First-principles data

| Formula | Case | Method | Remark | Infrared intensity (per cell, field normal to the surface) [km/mol] |
|---|---|---|---|---|
| hydroxylated (101) face of α-cristobalite SiO2 with 4.9 OH nm⁻² present as single silanols | band of the torsion of OH bonded to Si (one mode per cell) at the reacting site before the step Si-O-H* + HfCl4 → Si-O-HfCl3* + HCl (earlier: SiCl4 binds at O-H and loses Cl as HCl, then H2O replaces the grafted group's Cl with OH, releasing HCl (three times)), lateral cell size 1.6 nm² | rev-vdW-DF2 | not checked against measurements; less sure, as it couples to atoms that were held | 0.6 |